First-principles data

Crystal  Space group  Theory  Remark  Result
BiSb₃SeTe₅  Cm, no. 8  r2SCAN+D4  -  direction-averaged hole mass m_h (harmonic mean) 0.109 mₑ
Cl₃Li₂Tl  P4̄m2, no. 115  PBEsol  -  direction-averaged hole mass m_h (harmonic mean) 1.564 mₑ; G_VRH 9.81 GPa; Hill Young's modulus E_H 26.26 GPa; elastic stiffness constant C11 44.34 GPa; elastic stiffness constant C12 14.81 GPa; elastic stiffness constant C13 21.96 GPa
BGaNa₂O₄  I4̄, no. 82  TASK  -  direction-averaged hole mass m_h (harmonic mean) 2.910 mₑ
CsRbMn2Br6  P-6m2  HISS  not the ground state  direction-averaged hole mass m_h (harmonic mean) 1.005 mₑ; highest Γ-point phonon frequency of the simulation cell 229.0 1/cm; maximum local spin moment 4.688 μB; enthalpy of mixing ΔH_mix from the P63/mmc end members CsMnBr₃ and RbMnBr₃ 0.723 meV/atom